Computed values

## WGe2 [I4/mmm], Sb dopant on a W site, substituted fraction x = 1/9
GGA-PBEsol results
ΔE_sub: 3.7 eV

## wurtz-stannite CdAg2SiS4, Ge dopant on a Si site, substituted fraction x = 1/4
PET-OMat-S (machine-learned potential) results
ΔE_sub: 0.9 eV

## Hf4BN2 [Cmcm], S dopant on a N site, substituted fraction x = 1/12
DFT-LDA results
remark: doubtful: it includes the strain energy of another functional's geometry
ΔE_sub: 2.3 eV

## InNa3P2 [P21/c], Sn dopant on an In site (site 1 of 2), substituted fraction x = 1/8
HSE results
remark: doubtful: it includes the strain energy of another functional's geometry
ΔE_sub: 1.2 eV

## GeAs2Te4 [R-3m], Tl dopant on a Ge site, substituted fraction x = 1/4
HSE results
remark: doubtful: it includes the strain energy of another functional's geometry
ΔE_sub: 0.0 eV

## Sn2La6NO [Fm-3m], C dopant on an O site, substituted fraction x = 1/4
HSE results
ΔE_sub: 5.3 eV

## Cu5Sb [C2/m], As dopant on a Sb site, substituted fraction x = 1/6
PET-OMAD-S (machine-learned potential) results
ΔE_sub: -0.1 eV

## D0c AlPt3, Si dopant on an Al site, substituted fraction x = 1/8
HSE results
ΔE_sub: 0.9 eV

## Zn2MgSr5 [Fmmm], La dopant on a Sr site (9-fold site), substituted fraction x = 1/20
HSE results
ΔE_sub: 0.2 eV

## Al2Cu2Pd2TiZr [P-4m2], vanadium dopant on a Ti site, substituted fraction x = 1/4
PET-MAD-S 1.6 (machine-learned potential) results
ΔE_sub: 1.3 eV

## CoIr2Ru [I-4m2], Mn dopant on an Ir site (site 1 of 2), substituted fraction x = 1/16
mBEEF results
remark: doubtful: it includes the strain energy of another functional's geometry
ΔE_sub: -1.2 eV

## Cu4Ca2GeAs3 [C222], Sb dopant on an As site (4-fold site), substituted fraction x = 1/9
PET-OMat-S (machine-learned potential) results
ΔE_sub: 0.4 eV

## SnGe2As4 [P-42m], Ga substituting for Ge, 1 in 8
MACE-MPA-0 (machine-learned potential) results
ΔE_sub: -0.6 eV

## Co2RhNb2 [P4/mbm], Ni dopant on a Rh site, substituted fraction x = 1/6
MACE-MPA-0 (machine-learned potential) results
ΔE_sub: 0.7 eV

## Nb2ZrMgO8 [P2], Y dopant on a Zr site, substituted fraction x = 1/4
GGA-PBEsol results
ΔE_sub: 2.2 eV

## PdYMg2 [Cmcm], Au dopant on a Pd site, substituted fraction x = 1/6
HSE results
ΔE_sub: 0.3 eV

## InGeO3 [P-31m], As substituting for Ge, 1 in 6
HSE results
remark: doubtful: it includes the strain energy of another functional's geometry
ΔE_sub: 2.5 eV

## keithconnite (Pd20Te7), Pt dopant on a Pd site (site 3 of 4), substituted fraction x = 1/20
HSE results
ΔE_sub: 0.6 eV

## CuGaBr4 [I-4], Cl substituting for Br, 1 in 20
HSE results
ΔE_sub: -0.3 eV

## VCsN2 [Fd-3m], Nb dopant on a vanadium site, substituted fraction x = 1/8
PET-OMat-S (machine-learned potential) results
ΔE_sub: 0.1 eV

## InMgSiN3 [Cc], Ge dopant on a Si site, substituted fraction x = 1/8
BLYP+D3 results
remark: doubtful: it includes the strain energy of another functional's geometry
ΔE_sub: 2.8 eV

## AlCuTe2 [I-42d], Ni dopant on a Cu site, substituted fraction x = 1/8
r2SCAN+rVV10 results
remark: doubtful: it includes the strain energy of another functional's geometry
ΔE_sub: 0.7 eV

## C15 ScAl2 [Fd-3m], Si substituting for Al, 1 in 16
r²SCAN results
ΔE_sub: 0.0 eV

## Pt2Hf2Sc [P4/mbm], Ti dopant on a Sc site, substituted fraction x = 1/6
GGA-PBEsol results
ΔE_sub: 0.5 eV

## chalcopyrite GaCuTe2 [I-42d], Mo dopant on a Ga site, substituted fraction x = 1/10
r2SCAN+rVV10 results
remark: doubtful: it includes the strain energy of another functional's geometry
ΔE_sub: 2.5 eV

## RuMoV6 [P4/mmm], Ti dopant on a vanadium site (site 1 of 3), substituted fraction x = 1/24
BEEF-vdW results
remark: doubtful: it includes the strain energy of another functional's geometry
ΔE_sub: 0.3 eV

## AlB2-type TiB2 [P6/mmm], Al substituting for Ti, 1 in 8
PET-MAD-S 1.6 (machine-learned potential) results
ΔE_sub: 3.6 eV

## α-Ta2C [P-3m1], Ge substituting for Ta, 1 in 18
OFR2 results
remark: doubtful: it includes the strain energy of another functional's geometry
ΔE_sub: 3.3 eV

## hcp Al [P63/mmc], Au substituting for Al, 1 in 36
revTPSS results
remark: doubtful: it includes the strain energy of another functional's geometry
ΔE_sub: -0.4 eV

## GaSrSiH [P3m1], Al dopant on a Ga site, substituted fraction x = 1/9
r²SCAN results
ΔE_sub: 0.0 eV

## RuLa3Te2 [I4/mmm], K dopant on a La site (6-fold site), substituted fraction x = 1/15
WC results
remark: doubtful: it includes the strain energy of another functional's geometry
ΔE_sub: 1.5 eV

## ScPd2Cu [P4/mmm], Zn substituting for Pd, 1 in 16
GGA-PBEsol results
ΔE_sub: 2.0 eV